{"formula": "K4CaTi4Te9", "sg": "P3m1", "case": "double counting: fixed, kelvin: 600", "xc": "PBEsol+DMFT at 600 K with a fixed double counting, paramagnetic", "gap in the paramagnetic DMFT spectral function [eV]": 0.0, "correlation-induced mass enhancement calculated with DMFT": 2.10, "γ per formula unit (DMFT) [mJ/(mol K²)]": 137.7, "largest long-lived local moment along one axis in paramagnetic DMFT [Bohr magnetons]": 1.10, "highest DMFT-calculated instantaneous local moment along the quantization axis [Bohr magnetons]": 1.79}
{"formula": "NbFe2AlC2", "sg": "P63/mmc", "case": "double counting: fixed, bands: pbesol, kelvin: 600", "xc": "PBEsol+DMFT at 600 K with a fixed double counting, paramagnetic", "gap in the paramagnetic DMFT spectral function [eV]": 0.0, "correlation-induced mass enhancement calculated with DMFT": 1.26, "γ per formula unit (DMFT) [mJ/(mol K²)]": 10.7, "largest long-lived local moment along one axis in paramagnetic DMFT [Bohr magnetons]": 0.17, "highest DMFT-calculated instantaneous local moment along the quantization axis [Bohr magnetons]": 1.68}